Computed values

Task: estimate the rev-vdW-DF2 result for CH3C(N)NH2* on Co(0001) (remark: this method missed its lab check).
Answer: energy of formation from CH4(g), NH3(g) and H2(g) 1.25 eV

Q: What does HISS give for Cl on O's site in amorphous In-Ga-Zn oxide (In:Ga:Zn = 1:1:4) (at an O site originally bonded to Zn at 1.91 Å, Zn at 1.92 Å, In at 2.08 Å, Fermi level at the conduction band minimum, against ½Cl2 and ½O2) (remark: a learned potential made the glass; not checked against measurements; one site in one model; includes a lasting rearrangement of the glass)?
A: The E_f (q = -1) is 2.07 eV.

Task: estimate the r2SCAN result for interstitial O near the interface of amorphous SiO2 on amorphous InGaZnO4 (2.9 Å into the amorphous InGaZnO4 from interface 2, bonded to 2 O + 1 Zn at charge +2, bonded to 1 In + 1 Si + 2 Zn at charge -2, Fermi level at the VBM of amorphous InGaZnO4, against O2 molecules) (remark: one site in one model; not checked against measurements).
Answer: E_f (q = +2) 0.62 eV and E_f (q = 0) 0.66 eV

Q: What does RPBE//rev-vdW-DF2 give for MoN(CO) on β-Mo2N(001) with both Mo and N atoms in the terminating layer (remark: the same calculation in rev-vdW-DF2 missed its lab check)?
A: The E_form (ref. Mo(s), CH4(g), H2O(g), NH3(g), H2(g)) is 2.83 eV.

Task: estimate the r2SCAN result for Ti vacancy (V_Ti) in amorphous TiN (site-averaged) (remark: not checked against measurements; a learned potential made the glass; sites were chosen for an easy hop of the host's atom).
Answer: vacancy formation energy relative to bulk Ti 2.52 eV

Task: estimate the DD-PBE0 result for F on O's site in amorphous Ga-Zn oxide (Ga:Zn = 2:1) (at an O site originally bonded to Ga at 1.84 Å, Ga at 1.86 Å, Ga at 1.89 Å, Fermi level at the conduction band minimum, against ½F2 and ½O2) (remark: a learned potential made the glass; not checked against measurements; one site in one model; includes a lasting rearrangement of the glass).
Answer: E_f (q = -1) 1.07 eV

Q: What does HISS give for interstitial molecular O2 in amorphous InGaZnO4 quenched at 270 K/ps (void-adjacent site where it sits as triplet O2 in charge state 0, neither O bonded to a metal, EF at the CBM, relative to O2 gas) (remark: a learned potential made the glass; not checked against measurements, and a related check on crystals missed; without dispersion; one site in one model)?
A: The E_f (q = 0) is 0.10 eV, the E_f (q = -1) is -0.64 eV and the E_f (q = -2) is -1.23 eV.

Task: estimate the RPBE//rev-vdW-DF2 result for CH2C(CH2)O adsorbed on Ru(10-15) (remark: the same calculation in rev-vdW-DF2 missed its lab check).
Answer: energy of formation from CH4(g), H2O(g) and H2(g) 2.99 eV

Task: estimate the HISS result for the H interstitial near the Al2O3/4H-SiC(0001) interface (3.7 Å into the amorphous Al2O3 from interface 1, the Si face, (0001), of 4H-SiC against Al2O3, bonded to 1 O at charge +1, bonded to 2 Al at charge -1, Fermi level at the VBM of 4H-SiC, against H2 molecules) (remark: one site in one model; its depth differs with its charge; not checked against measurements).
Answer: E_f (q = +1) -2.09 eV and E_f (q = -1) 3.10 eV

Q: What does r2SCAN+rVV10//rev-vdW-DF2 give for Rh(CH3)(PF3)2* on Rh(211) (remark: the same calculation in rev-vdW-DF2 missed its lab check; some starts fell apart, so it may be short-lived; the slab's lower magnetic state isn't used)?
A: The E_form (ref. Rh(s), CH4(g), HF(g), PH3(g), H2(g)) is -6.16 eV.

Q: What does r2SCAN+rVV10//rev-vdW-DF2 give for CH2NH2/RuSi(110) (CsCl-type, Ru/Si-terminated) (remark: the same calculation in rev-vdW-DF2 missed its lab check)?
A: The energy of formation from CH4(g), NH3(g) and H2(g) is 0.74 eV.

Task: estimate the DD-PBE0 result for substitutional N at the O site in a-InGaZnO with In:Ga:Zn = 10:1:1 (O site originally coordinated by Zn (2.03 Å) and three In (2.13, 2.16, 2.37 Å), EF at the CBM, referenced to ½N2 and ½O2) (remark: a learned potential made the glass; not checked against measurements, and a related check on crystals missed; one site in one model).
Answer: E_f (q = -1) 3.61 eV

Q: What does HISS give for a substitutional fluorine impurity (F_O) in an amorphous oxide of In and Zn in the atomic ratio 2:1 (O site with original O–In bond lengths of 2.07, 2.15, 2.23 and 2.52 Å, EF at the CBM, referenced to ½F2 and ½O2) (remark: a learned potential made the glass; not checked against measurements; one site in one model; the ion has left its site, so it's more like an interstitial near a neutral vacancy)?
A: The E_f (q = -1) is 0.31 eV.

Task: estimate the optB88-vdW//rev-vdW-DF2 result for atomic Rh adsorbed on Si-terminated MnP-type RhSi(011) (axes b < a < c) (remark: the same calculation in rev-vdW-DF2 missed its lab check).
Answer: E_form relative to bulk Rh 0.65 eV

Task: estimate the r2SCAN+rVV10//rev-vdW-DF2 result for AlClI3(ads) on IrAl(110) with Al/Ir termination (remark: the same calculation in rev-vdW-DF2 missed its lab check; a bond is so stretched that an adsorbate may be little more than its pieces; some starts fell apart, so it may be short-lived).
Answer: formation energy ΔEf with respect to solid aluminum and gaseous HCl, HI and H2 -7.91 eV

Task: estimate the rev-vdW-DF2 result for cyclo[CH2CH2CHCHCH] adsorbate on the Si-terminated (10-12) surface of NbSi2 (remark: this method missed its lab check).
Answer: formation energy relative to CH4(g) and H2(g) 4.06 eV

Task: estimate the HSE06 (relaxed in HSE06) result for interstitial chlorine in amorphous indium gallium zinc oxide (In:Ga:Zn = 5:1:6) (at a site where it rests at charge -1 as a chloride ion, with Cl bonded to Zn at 2.42 Å, Ga at 2.69 Å, Zn at 2.75 Å, In at 2.85 Å, Fermi level at the conduction band minimum, against ½Cl2) (remark: a learned potential made the glass; not checked against measurements; one site in one model).
Answer: E_f (q = -1) -0.89 eV

Task: estimate the rev-vdW-DF2 result for SiH2SiH2 adsorbed on the Si-terminated HfSi(210) surface (b < c < a) (remark: this method missed its lab check).
Answer: formation energy relative to SiH4(g) and H2(g) -1.72 eV

Task: estimate the optB88-vdW//rev-vdW-DF2 result for CHCHCHCH(C)O adsorbed on Mo(111) (remark: the same calculation in rev-vdW-DF2 missed its lab check).
Answer: energy of formation from CH4(g), H2O(g) and H2(g) 3.52 eV

Q: What does r2SCAN+rVV10//rev-vdW-DF2 give for NH2 on NH-precovered Ir(211) (9.1 NH/nm²) (surface cell area 1.09 nm²) (remark: the same calculation in rev-vdW-DF2 missed its lab check on clean surfaces; the layer rearranges into a higher form than its reference, and a lower one may exist)?
A: The formation energy relative to NH3(g) and H2(g) is -0.29 eV and the ΔE_ads relative to the clean surface (positive = weaker adsorption) is 1.14 eV.

Task: estimate the r2SCAN+rVV10//rev-vdW-DF2 result for Cu(P(CH3)3)Cp adsorbed on Al-terminated θ-CuAl2(001) (remark: the same calculation in rev-vdW-DF2 missed its lab check).
Answer: formation energy (against Cu(P(CH3)3)Cp(g)) -1.78 eV and formation energy ΔEf with respect to solid copper and gaseous CH4, PH3 and H2 6.79 eV

Q: What does RPBE//rev-vdW-DF2 give for Ta(NH)F5 adsorbed on N-terminated ε-TaN(10-11) (remark: the same calculation in rev-vdW-DF2 missed its lab check; some starts fell apart, so it may be short-lived)?
A: The formation energy ΔEf with respect to solid tantalum and gaseous HF, NH3 and H2 is -7.63 eV.

Q: What does DD-PBE0 give for a single H2O inserted into amorphous In-Ga-Zn oxide (3:1:2 cation ratio) as an intact molecule or an OH pair (at a site beside a void where it rests at charge 0 as two hydroxyls, with O bonded to Ga at 1.86 Å, Zn at 2.02 Å, and O bonded to In at 2.11 Å, In at 2.33 Å, Fermi level at the conduction band minimum, against water vapour) (remark: a learned potential made the glass; not checked against measurements, and a related check on crystals missed; without dispersion; one site in one model)?
A: The E_f (q = 0) is -1.35 eV.

Task: estimate the RPBE//rev-vdW-DF2 result for Al(C2H5)Cp adsorbed on Al/Co-terminated CoAl(110) (remark: the same calculation in rev-vdW-DF2 missed its lab check).
Answer: formation energy w.r.t. Al(s) + CH4(g) + H2(g) 6.74 eV

Q: What does HISS give for a substitutional nitrogen impurity (N_O) in an amorphous oxide of Ga and Zn in the atomic ratio 1:5 (EF at CBM, vs. ½N2 and ½O2, original O-site coordination: 1 Ga (1.81 Å) + 2 Zn (1.86, 1.92 Å)) (remark: a learned potential made the glass; not checked against measurements, and a related check on crystals missed; one site in one model)?
A: The E_f (q = -1) is 3.88 eV.

Task: estimate the HISS result for interstitial O in amorphous In-Ga-Zn oxide (In:Ga:Zn = 2:3:1) (at a site where it rests at charge 0 as a peroxide ion, with O bonded to Ga at 1.91 Å, In at 2.13 Å, and O bonded to Zn at 2.05 Å, In at 2.25 Å, In at 2.62 Å, Fermi level at the conduction band minimum, against ½O2) (remark: a learned potential made the glass; not checked against measurements, and a related check on crystals missed; one site in one model).
Answer: E_f (q = 0) 1.03 eV and E_f (q = -2) -1.77 eV

Task: estimate the r2SCAN+rVV10//rev-vdW-DF2 result for CH3CCH3* on Al-terminated Al3Ti(110) (remark: the same calculation in rev-vdW-DF2 missed its lab check).
Answer: formation energy relative to CH4(g) and H2(g) 2.69 eV

Q: What does HSE06 give for extra H atom at an interstitial site near the amorphous HfO2/amorphous InGa3Zn2O8 interface (z = 1.1 Å into a-InGa3Zn2O8 (z = 0 at interface 1), nearest bonded atoms 1 O at q = +1 and 2 Zn at q = -1, εF = ε_VBM of a-InGa3Zn2O8, μ set by molecular H2) (remark: one site in one model; not checked against measurements)?
A: The E_f (q = +1) is -3.60 eV and the E_f (q = -1) is 4.14 eV.

Task: estimate the rev-vdW-DF2 result for BOC(CF3)(CHC(CF3)(O)) adsorbed on Cu(111) (remark: this method missed its lab check).
Answer: ΔEf (references: BH3(g), H2O(g), CH4(g), HF(g), H2(g)) 8.54 eV

Q: What does rev-vdW-DF2 give for ZnCl* on Ni(111) (remark: this method missed its lab check)?
A: The formation energy w.r.t. Zn(s) + HCl(g) + H2(g) is -1.57 eV.

Q: What does optB88-vdW//rev-vdW-DF2 give for SiBr2N(CH3)2 adsorbed on Si-terminated t-WSi2(112) (remark: the same calculation in rev-vdW-DF2 missed its lab check)?
A: The ΔEf (references: CH4(g), NH3(g), SiH4(g), HBr(g), H2(g)) is -2.10 eV.

Q: What does rev-vdW-DF2 give for Ti(N(CH3)2)Cl2 adsorbed on Al-terminated γ-TiAl(110) (remark: this method missed its lab check)?
A: The E_form (ref. Ti(s), CH4(g), NH3(g), HCl(g), H2(g)) is -3.17 eV.